Calculated properties

Q: What does HSE06 hybrid DFT give for an aluminum atom occupying an indium lattice site (Al_In) (site 1 of 2) in Cu2HgIn2S5 in P1 (1/8 substitution) (remark: doubtful: it includes the strain energy of another functional's geometry)?
A: The substitutional energy is -1.25 eV.

Q: What does HSE06 hybrid DFT give for GeMn2SiY(100) in I4mm (3.9 Å thick layer) (remark: doubtful)?
A: The DOS within ~0.2 eV of EF is 0.345 states/eV per atom.